vacancy on the Ga site near the interface of Al$_2$O$_3$ and In$_{0.5}$Ga$_{0.5}$As (110), In$_{0.5}$Ga$_{0.5}$As side of interface 2, 9.1 Å in, lower In$_{0.5}$Ga$_{0.5}$As (110) face against Al$_2$O$_3$, 4 As first neighbours by HISS (remark: one site in one model; shallow levels aren't counted; the defect moves or rebonds away from this site) → most stable defect charge state with the Fermi energy at the valence-band maximum of In$_{0.5}$Ga$_{0.5}$As 1 e, most stable defect charge when the Fermi energy is at the bottom of the In$_{0.5}$Ga$_{0.5}$As conduction band -3 e